Calculated properties

zircon (ZrSiO4), Al_{Si}-N_{O}, lowest-energy structure taken separately for each charge; HSE06 (remark: not checked against measurements); Ω_rel for q = +3 with EF at the valence-band maximum 8.3 Å^3; V_rel (q = +3, EF = CBM) 21.6 Å^3
theta-Al2O3, Pt_{i} center, in the most stable geometry along its diffusion pathway; r2SCAN (remark: a rival form or path lies close; not checked against measurements); Ω_rel for q = +2 with EF at the valence-band maximum 24.1 Å^3; V_rel (q = +2, EF = CBM) 38.4 Å^3
GaAs, N_{As}-Sn_{Ga}, lowest-energy structure taken separately for each charge; HSE06 (remark: the pair may not be bound); Ω_rel for q = +1 with EF at the valence-band maximum -18.1 Å^3; V_rel (q = +1, EF = CBM) 0.8 Å^3; ∂E^f/∂ε_biax, (001) plane, tensile ε > 0, q = +1, EF = VBM 93 meV/%; rate of change of the formation energy with uniaxial-stress tensile strain along [110], q = +1, Fermi energy at the valence band edge, lowest value over orientations 43 meV/%; upper limit over orientations of the formation energy vs. tensile strain slope, uniaxial stress along [110], charge +1, Fermi energy at the valence band edge 48 meV/%
zinc blende ZnS in F-43m, Cr_{i} center, in the most stable geometry along its diffusion pathway; HSE06 (remark: not checked against measurements); Ω_rel for q = +1 with EF at the valence-band maximum 16.8 Å^3; V_rel (q = +1, EF = CBM) 27.0 Å^3
low quartz (SiO2), Mg_{Si}-Li_{i}, lowest-energy structure taken separately for each charge; HSEsol (remark: the spin is unsure; not checked against measurements); Ω_rel for q = +1 with EF at the valence-band maximum 19.8 Å^3; V_rel (q = +1, EF = CBM) 36.5 Å^3
AlN, Li_{Al}-Li_{Al}, lowest-energy structure taken separately for each charge; r2SCAN (remark: the spin is unsure; not checked against measurements); Ω_rel for q = -1 with EF at the valence-band maximum 8.8 Å^3; V_rel (q = -1, EF = CBM) 2.0 Å^3; ∂E^f/∂ε_biax, (001) plane, tensile ε > 0, q = -1, EF = VBM -241 meV/%; rate of change of the formation energy with uniaxial-stress tensile strain along [100], q = -1, Fermi energy at the valence band edge, lowest value over orientations -147 meV/%; upper limit over orientations of the formation energy vs. tensile strain slope, uniaxial stress along [100], charge -1, Fermi energy at the valence band edge 30 meV/%
rhombohedral perovskite LaAlO3, Fe_{Al} center, lowest-energy structure taken separately for each charge; DD-r2SCAN (remark: rough, as the host's stress is far from linear; the spin is unsure; not checked against measurements); Ω_rel for q = +1 with EF at the valence-band maximum -0.1 Å^3; V_rel (q = +1, EF = CBM) -1.4 Å^3
GaN, Mg_{Ga}-Sn_{Ga}, lowest-energy structure taken separately for each charge; HSE06 (remark: not checked against measurements); Ω_rel at q = 0 8.9 Å^3; formation energy sensitivity to equibiaxial tensile strain in the (001) plane for the defect with charge 0, ∂E_form/∂ε -193 meV/%; strain coefficient of the formation energy for uniaxial stress along [100], tension positive, charge state q = 0 -66 meV/%
OsAl in Pm-3m, interstitial I, most stable site, I takes a site of Al and pushes that atom out, I next to 8 Os and 7 Al, host Al displaced off the lattice sites; r2SCAN (remark: rough, from a coarse k-mesh); relaxation volume 29.6 Å^3
C in Fd-3m, Hf on C's site, in its lowest form at each charge; r2SCAN; Ω_rel at q = 0 16.0 Å^3; formation energy sensitivity to equibiaxial tensile strain in the (001) plane for the defect with charge 0, ∂E_form/∂ε -805 meV/%; rate of change of the formation energy with uniaxial-stress tensile strain along [110], q = 0, lowest value over orientations -518 meV/%; rate of change of the formation energy with uniaxial-stress tensile strain along [110], q = 0, highest value over orientations -276 meV/%
Al8Mo3 in C2/m, interstitial O next to a vacancy of Mo, vacancy on the 2a Mo site, cell with β = 101°; r2SCAN; ΔV_rel, 220-site supercell 1.1 Å^3; nearest defect atom–Al distance 1.86 angstrom; distance from the O defect atom to the center of the vacant site 1.53 angstrom
cubic Sc2O3 in Ia-3, interstitial Cu, in the lowest form on its migration path; HSE06 (remark: a rival form or path lies close; not checked against measurements); Ω_rel for q = +2 with EF at the valence-band maximum 8.7 Å^3; V_rel (q = +2, EF = CBM) 11.3 Å^3
monoclinic HfO2 in P21/c, Lu on Hf's site next to Nb on Hf's site, in its lowest form at each charge; HSE06 (remark: not checked against measurements); Ω_rel for q = -1 with EF at the valence-band maximum 3.6 Å^3; V_rel (q = -1, EF = CBM) 3.6 Å^3
Si, S_{Si}-Te_{Si}, lowest-energy structure taken separately for each charge; HSE06; Ω_rel at q = 0 9.8 Å^3; formation energy sensitivity to equibiaxial tensile strain in the (001) plane for the defect with charge 0, ∂E_form/∂ε -76 meV/%; rate of change of the formation energy with uniaxial-stress tensile strain along [110], q = 0, lowest value over orientations -49 meV/%; rate of change of the formation energy with uniaxial-stress tensile strain along [110], q = 0, highest value over orientations -21 meV/%
RhSi in P213, added Si atom, having taken the site of one Rh, which it pushed off; r2SCAN (remark: a host atom left its site as it relaxed); ΔV_rel, 216-site supercell 23.4 Å^3; nearest defect atom–Rh distance 2.18 angstrom; Bader charge on the Si point-defect atom 0.94 e
InP, Be_{In}-Se_{P}, lowest-energy structure taken separately for each charge; r2SCAN; Ω_rel at q = 0 -17.4 Å^3; formation energy sensitivity to equibiaxial tensile strain in the (001) plane for the defect with charge 0, ∂E_form/∂ε 68 meV/%; rate of change of the formation energy with uniaxial-stress tensile strain along [110], q = 0, lowest value over orientations 28 meV/%; rate of change of the formation energy with uniaxial-stress tensile strain along [110], q = 0, highest value over orientations 39 meV/%
Ge, In_{Ge}-P_{Ge}, lowest-energy structure taken separately for each charge; HSE06; Ω_rel at q = 0 6.1 Å^3; formation energy sensitivity to equibiaxial tensile strain in the (001) plane for the defect with charge 0, ∂E_form/∂ε -36 meV/%; strain coefficient of the formation energy for uniaxial stress along [110], tension positive, charge state q = 0 -17 meV/%
BAs in F-43m, Sb replacing B at the coherent twin interface with (111) twin plane, ortho-twin, in the 0 charge state; r2SCAN (VASP); V_rel (far from the fault) 25.5 Å^3
Mo3Si in Pm-3n, He_{i} center, a further low-energy position, He adjacent to 3 Mo and 1 Si, 1.66 Å off the closest undisplaced Si site; r2SCAN (remark: rough, from a coarse k-mesh); relaxation volume 7.5 Å^3
rutile SnO2 in P42/mnm, Co_{Sn} center, lowest-energy structure taken separately for each charge; HSE06 (remark: not checked against measurements); Ω_rel at q = 0 -10.5 Å^3
ZnSe, V_{Zn}-H_{i}, lowest-energy structure taken separately for each charge; HSE06 (remark: not checked against measurements); Ω_rel for q = -1 with EF at the valence-band maximum -5.6 Å^3; V_rel (q = -1, EF = CBM) -17.2 Å^3; ∂E^f/∂ε_biax, (001) plane, tensile ε > 0, q = -1, EF = VBM 19 meV/%; rate of change of the formation energy with uniaxial-stress tensile strain along [110], q = -1, Fermi energy at the valence band edge, lowest value over orientations 3 meV/%; upper limit over orientations of the formation energy vs. tensile strain slope, uniaxial stress along [110], charge -1, Fermi energy at the valence band edge 15 meV/%
CdTe, V_{Te}-V_{Te}, lowest-energy structure taken separately for each charge; r2SCAN (remark: the pair may not be bound; not checked against measurements); Ω_rel for q = +4 with EF at the valence-band maximum 85.3 Å^3; V_rel (q = +4, EF = CBM) 136.3 Å^3; minimum dE_f/dε over defect orientations for biaxial tensile strain in the (001) plane, q = +4, EF at the VBM -144 meV/%; largest (most positive) strain derivative of the formation energy among defect orientations, (001) biaxial tension, charge state +4, Fermi level at the valence band maximum -133 meV/%; rate of change of the formation energy with uniaxial-stress tensile strain along [110], q = +4, Fermi energy at the valence band edge, lowest value over orientations -73 meV/%; upper limit over orientations of the formation energy vs. tensile strain slope, uniaxial stress along [110], charge +4, Fermi energy at the valence band edge -63 meV/%
zinc blende BN, S_{N}-Si_{B}, lowest-energy structure taken separately for each charge; DD-r2SCAN (remark: not checked against measurements); Ω_rel at q = 0 19.0 Å^3; (dE_f/dε_∥)_min over orientations, (001) biaxial strain, tension positive, q = 0 -847 meV/%; (dE_f/dε_∥)_max over orientations, (001) biaxial strain, tension positive, q = 0 -595 meV/%; rate of change of the formation energy with uniaxial-stress tensile strain along [110], q = 0, lowest value over orientations -516 meV/%; rate of change of the formation energy with uniaxial-stress tensile strain along [110], q = 0, highest value over orientations -242 meV/%
Nb, complex formed by substitutional vanadium and a lattice vacancy, in the most stable geometry along its diffusion pathway; PBEsol (remark: this method missed its lab check); relaxation volume -12.3 Å^3
HfSiO4 in I41/amd, N on O's site next to Si on Hf's site, in its lowest form at each charge; r2SCAN (remark: not checked against measurements); Ω_rel for q = -1 with EF at the valence-band maximum -4.6 Å^3; V_rel (q = -1, EF = CBM) -8.6 Å^3; ∂E^f/∂ε_biax, (001) plane, tensile ε > 0, q = -1, EF = VBM 250 meV/%; rate of change of the formation energy with uniaxial-stress tensile strain along [100], q = -1, Fermi energy at the valence band edge, lowest value over orientations 68 meV/%; upper limit over orientations of the formation energy vs. tensile strain slope, uniaxial stress along [100], charge -1, Fermi energy at the valence band edge 169 meV/%
bixbyite Y2O3, Ca_{Y}-V_{O}, lowest-energy structure taken separately for each charge; r2SCAN (remark: not checked against measurements); Ω_rel at q = 0 2.3 Å^3
rock salt ZrN, Fe_{Zr} center; RPBE (remark: not checked against measurements); relaxation volume -3.1 Å^3; on-site magnetic moment of the solute 3.0 Bohr magnetons; total magnetization change on defect formation 3.1 Bohr magnetons; slope of the defect formation energy versus biaxial strain in the (001) plane (tensile positive) 71 meV/%; strain derivative of the defect formation energy under uniaxial tension along [100] 29 meV/%
monoclinic ZrO2, Ge_{Zr}-La_{Zr}, lowest-energy structure taken separately for each charge; HSE06 (remark: not checked against measurements); Ω_rel for q = -1 with EF at the valence-band maximum 8.6 Å^3; V_rel (q = -1, EF = CBM) 9.2 Å^3; ∂E^f/∂ε_biax, (001) plane, tensile ε > 0, q = -1, EF = VBM -73 meV/%; dE^f/dε under [100] uniaxial tension, charge state -1, EF = EV -82 meV/%
MoN in Pnma, P bound to the Mo vacancy, P coordinated by 3 N; r2SCAN (remark: rough, from a coarse k-mesh); relaxation volume 2.2 Å^3
RuSi in Pm-3m, He bound to the Si vacancy, helium with 8 Ru and 6 Si in its coordination shell; r2SCAN (remark: rough, from a coarse k-mesh); relaxation volume -1.4 Å^3
CoSi2 in Fm-3m, Ar trapped at a vacancy of Si, Ar next to 4 Co and 6 Si; r2SCAN (remark: rough, from a coarse k-mesh); relaxation volume 11.7 Å^3
Si2N2O in Cmc21, B on Si's site next to a vacancy of O, in its lowest form at each charge; HSE06 (remark: not checked against measurements); Ω_rel for q = -1 with EF at the valence-band maximum -3.5 Å^3; V_rel (q = -1, EF = CBM) -12.8 Å^3; ∂E^f/∂ε_biax, (001) plane, tensile ε > 0, q = -1, EF = VBM 2 meV/%; dE^f/dε under [100] uniaxial tension, charge state -1, EF = EV -47 meV/%